{"formula": "Ba3Sc2O5I2", "sg": "I4/mmm", "xc": "r2SCAN+rVV10 shifted to the HSE06 gap", "refractive index at 589 nm (E ⊥ c)": 2.07, "RI at 589 nm (along c)": 2.09}
{"formula": "Na2NiMnO4", "sg": "P2/m", "xc": "r2SCAN+U shifted to the HSE06 gap", "n (λ = 589 nm, E at 32° to c)": 2.06, "refractive index at 589 nm for light polarized along b": 2.33, "index of refraction at 589 nm along a principal axis tilted 14° from a": 2.43}
{"formula": "Rb2NbCl5F", "sg": "I4mm", "xc": "r2SCAN+rVV10 shifted to the HSE06 gap", "refractive index at 589 nm (E ⊥ c)": 1.80, "RI at 589 nm (along c)": 1.78}
{"formula": "RhIrBr6", "sg": "C2", "xc": "r2SCAN+rVV10 shifted to the HSE06 gap", "refractive index at 589 nm nearly normal to the ab plane": 2.53, "refractive index at 589 nm for light polarized along b": 2.79, "index of refraction at 589 nm along a principal axis tilted 3° from a": 2.80}
{"formula": "Ag3Bi7S12", "sg": "C2/m", "xc": "r2SCAN shifted to the HSE06 gap", "index of refraction at 589 nm along a principal axis tilted 33° from a": 4.23, "n (λ = 589 nm, E at 21° to c)": 4.61, "refractive index at 589 nm for light polarized along b": 4.84}
{"formula": "NaYbMo2O8", "sg": "I-4", "xc": "r2SCAN shifted to the HSE06 gap", "refractive index at 589 nm (E ⊥ c)": 2.02, "RI at 589 nm (along c)": 1.96}
{"formula": "Rb2SnP2", "sg": "Ibam", "xc": "r2SCAN+rVV10 shifted to the HSE06 gap", "refractive index n_a at 589 nm": 2.53, "refractive index at 589 nm for light polarized along b": 2.58, "RI at 589 nm (along c)": 2.89}
{"formula": "La2OS2", "sg": "Cmc2_1", "xc": "r2SCAN shifted to the HSE06 gap", "refractive index n_a at 589 nm": 2.48, "refractive index at 589 nm for light polarized along b": 2.43, "RI at 589 nm (along c)": 2.46}